Calculated properties

r2SCAN meta-GGA run on YMg₂Au₈ (C2/m) finished: nearest-neighbour Mg–Au distance = 2.80 angstrom, nearest-neighbour Y–Au distance = 2.96 angstrom
r2SCAN meta-GGA run on La₂Ir₄GeAs₃ (P-4m2) finished: ΔEf = -0.9 eV atom⁻¹
r2SCAN meta-GGA run on TiMo3B4 (Amm2) finished: unscreened free-electron (Drude) plasma energy = 5.05 eV, smallest eigenvalue of the unscreened plasma frequency tensor = 4.97 eV, position of the lowest plasmon resonance = 23.89 eV, negative of the ratio of the real to the imaginary part of the permittivity at 633 nm = 0.00, fraction of incident sunlight absorbed by an opaque specimen = 40 %, visible light transmittance of a 10 nm film = 22 %
r2SCAN meta-GGA run on VFePd₄ (P4/mmm) finished: free-carrier plasma frequency = 4.48 eV, root mean square (RMS) electron velocity on the Fermi surface = 3.88 ×10⁵ m/s, ρ·λ = 10.7 ×10⁻¹⁶ Ω m², minimum plasma frequency = 1.77 eV, maximum Drude plasma frequency = 5.35 eV, resistivity–mean free path product along the best axis = 7.61 ×10⁻¹⁶ Ω m²
r2SCAN meta-GGA run on LiAgCuF6 (C2/c) finished: energy above hull (E_hull) = 0.0 meV/atom, atomisation energy per atom = 3.43 eV atom⁻¹, ρ = 4.66 g/cm³
HSE06 hybrid DFT run on MgTi₃O₆ (R-3) finished: calculated electronic band gap = 1.7 eV
r2SCAN meta-GGA run on TiVFe (Cmcm) finished: magnetic moment per atom = 0.0 μ_B/atom
r2SCAN meta-GGA run on Sc₄Pd₅Zn (P4/mmm) finished: real permittivity ε′ at 633 nm = -3.4, absorptive part ε2 of the complex permittivity for 633 nm light = 8.2
r2SCAN meta-GGA run on ScHfZr₂O (P4/mmm) finished: hyperbolic spectral bandwidth Δ(ħω) = 0.00 eV, mean imaginary part of the interband dielectric function from 800 to 2500 nm = 34
r2SCAN+U run on TlPuSn2I8 (P2/m) finished: average Tl Bader charge = 0.60 e, average Pu Bader charge = 1.79 e, average Sn Bader charge = 1.02 e, average I Bader charge = -0.55 e
r2SCAN meta-GGA run on Ba2Pb3O8 (C2/m) finished: energy above hull (E_hull) = 2 meV/atom, atomisation energy per atom = 4.40 eV atom⁻¹, ρ = 7.37 g/cm³, ΔEf with SOC = -1.637 eV atom⁻¹
r2SCAN meta-GGA run on CaPdF4 (I4/mcm) finished: effective mass of electrons = 2.10 m_0
r2SCAN meta-GGA run on ordered ScGa₀.₅Al₁.₅ (Fmmm) finished: average Sc Bader charge = 1.35 e, average Ga Bader charge = -1.90 e, average Al Bader charge = -0.27 e
r2SCAN meta-GGA run on Y₂RhPd₃Ga₄ (P-4m2) finished: ε2^inter(3 eV) = 6.3, ε2^inter(5 eV) = 6.1
HSE06 hybrid DFT run on BaLuCuS3 (Cmcm) finished: calculated electronic band gap = 2.1 eV
r2SCAN meta-GGA run on Mg₂Pd₃Zn (Cmmm) finished: nearest-neighbour Pd–Zn distance = 2.64 angstrom, nearest-neighbour Mg–Pd distance = 2.67 angstrom
r2SCAN meta-GGA run on LaIrSn (P-62m) finished: shear modulus of elasticity = 39.8 GPa, negative ratio of transverse to axial strain = 0.34, ρ = 10.8 g/cm³, incompressibility K = 112 GPa, universal anisotropy index (5G_V/GR + KV/KR − 6) = 0.23, Pugh's ductility index (B/G) = 2.82
r2SCAN meta-GGA run on Ba₄SrPa₃O₁₂ (Im-3m) finished: reflectance at 450 nm = 12 %, reflectance at 550 nm = 12 %, reflectance at 633 nm = 12 %, reflectance at 650 nm = 12 %
r2SCAN+U+rVV10 run on BiFe₂Si₂O₉ (P1) finished: magnetic moment per atom = 0.1 μ_B/atom
r2SCAN meta-GGA run on Sc₂ZrS (R3m) finished: Sc 3d PDOS per atom integrated over occupied states = 1.9, EF-referenced center of mass of the occupied Sc 3d partial DOS = -2.10 eV, Zr 4d PDOS per atom integrated over occupied states = 3.1, EF-referenced center of mass of the occupied Zr 4d partial DOS = -1.11 eV, S 3p PDOS per atom integrated over occupied states = 4.7, EF-referenced center of mass of the occupied S 3p partial DOS = -5.29 eV
r2SCAN+U run on Sr₁₀MnRu₄O₂₀ (I4/mmm) finished: magnetization = 0.018 T, DOS spin polarization at EF = -5 %
r2SCAN meta-GGA run on La₂CuPN (P2₁/m) finished: volume-specific absorption cross-section σ_abs/V of a small sphere in H₂O (400–700 nm) = 13 μm²/μm³, volume-specific absorption cross-section σ_abs/V of a small sphere in H₂O (700–1350 nm) = 8.5 μm²/μm³
r2SCAN meta-GGA run on Ba₂Ir₂Ga₂B (C2/m) finished: mean imaginary part of the interband dielectric function from 800 to 2500 nm = 16
r2SCAN meta-GGA run on Rb₂Na₄Be₂O₅ (P4₂/mnm) finished: ab-plane hole mass = 16 m_0, hole eff. mass (c direction) = 16 m_0
r2SCAN meta-GGA run on MgCuSi2As4 (I-4) finished: main component Vzz of the EFG tensor at Mg = 0.81 ×10²¹ V/m², η of the EFG at Mg = 0.00, absolute value of the nuclear quadrupole coupling constant of magnesium = 3.88 MHz, highest ν_NQR(Mg) = 1.16 MHz, main component Vzz of the EFG tensor at Cu = 0.02 ×10²¹ V/m², main component Vzz of the EFG tensor at As = -14.4 ×10²¹ V/m²
r2SCAN+rVV10 run on Na₂U₃Po₆ (C2/m) finished: magnetization = 0.23 T, DOS spin polarization at EF = 100 %
r2SCAN+U shifted to the HSE06 gap run on Na₂SrCoV₂O₈ (P2₁/c) finished: photon energy hν at the 1 per micron onset of direct absorption = 4.05 eV, calculated optical absorption onset relative to Eg = 0.26 eV, photon energy hν at the 10 per micron onset of direct absorption = 4.45 eV, coefficient of direct absorption for 589 nm light = 0.00 per μm, ideal PCE at 0.5 μm absorber thickness (direct transitions only) = 0.0 %
r2SCAN meta-GGA run on YZr5Ru6 (Cmmm) finished: ΔEf = -0.7 eV atom⁻¹
r2SCAN meta-GGA run on Y₁₀RuGa₃ (P6₃/mmc) finished: average Ru Bader charge = -3.12 e, average Ga Bader charge = -2.09 e
r2SCAN meta-GGA run on Ti6Pd5Sn (Immm) finished: average Ti Bader charge = 1.19 e, average Pd Bader charge = -1.30 e, average Sn Bader charge = -0.65 e
r2SCAN meta-GGA run on AuAl (Pnma) finished: L* (CIELAB colour) = 83, CIELAB a* = 3, yellowness (b*) = -1, C* (CIELAB color) = 3
r2SCAN meta-GGA run on La₂Rh₄In₃ (Cmce) finished: ρλ along the worst axis = 38.5 ×10⁻¹⁶ Ω m²